r2SCAN run on Ti3PdPt2Zn2Al (Amm2) finished: density of states at the Fermi level = 0.34 per eV per atom